First-principles data

## MoReS₄ [Cm, no. 8], atomically thin sheet, 1 layer thick
PBE+D3(BJ) results
formation energy: -0.62 eV per atom

## ZrPtSiGe [Pmm2, no. 25]
MACE-MPA-0 (machine-learned potential) results
formation energy: -0.64 eV per atom

## HfNb₅N₆ [P6̄m2, no. 187]
r²SCAN results
formation energy: -1.44 eV per atom

## Pd₃PtGe₂Si₂ [Cm, no. 8]
PBEsol results
remark: doubtful: it includes the strain energy of another functional's geometry
formation energy: -0.58 eV per atom

## VSnSe4 [P2/m]
PBE+D3(BJ) results
formation energy: -0.45 eV per atom

## In4SbP3 [P-43m]
PET-OMat-S (machine-learned potential) results
formation energy: -0.16 eV per atom

## GeSi₂C₂Sn [P3m1, no. 156]
PBEsol results
formation energy: 0.38 eV per atom

## NbWS2Te2 [P-6m2]
r2SCAN+rVV10 results
formation energy: -0.60 eV per atom